{"formula": "Cs2SiCl5F", "sg": "I4mm", "xc": "r2SCAN+rVV10", "remark": "doubtful: it includes the strain energy of another functional's geometry", "energy relative to the composition-weighted average of Cs2SiF6 and Cs2SiCl6 in their Fm-3m forms [meV per atom]": 10.24}
{"formula": "BiSbS2Br2", "sg": "Pmn21", "xc": "PBE+D3", "calculated band gap Eg [eV]": 1.69}
{"formula": "Co-Ni-Al compound CoNiAl2", "sg": "P21", "case": "(100) facet, 13.7 Å film", "xc": "r2SCAN+rVV10", "remark": "doubtful: it includes the strain energy of another functional's geometry", "surface energy σ [J/m^2]": 2.24}
{"formula": "Co2NiSi6 (cobalt nickel silicide)", "sg": "C2/m", "case": "zinc-for-silicon substitution (ZnSi) (next to 4 Co), 1 in 24", "xc": "DFT-PBE", "density of electronic states g(E) within roughly 0.4 eV on either side of the Fermi level [states/eV per atom]": 0.295}
{"formula": "Co2HfSi2 (cobalt hafnium silicide)", "sg": "I4/mmm", "case": "(100) facet, 3.7 Å film", "xc": "DFT-PBEsol", "work function φ [eV]": 4.74}
{"formula": "Mg2SnZn9O12 (magnesium tin zinc oxide)", "sg": "P31m", "xc": "MACE-MPA-0 (machine-learned potential)", "enthalpy of formation [eV atom⁻¹]": -1.70}
{"formula": "Ga4TeSe2S", "sg": "P2/m", "xc": "PBE+D3(BJ)", "hole effective mass (harmonic mean over directions) [mₑ]": 0.227}
{"formula": "HfZrSi2O8", "sg": "I-4m2", "case": "aluminum-for-silicon substitution (AlSi) (site 1 of 2), 1 in 6", "xc": "SevenNet-0 (machine-learned potential)", "ΔE_sub [eV]": 2.21}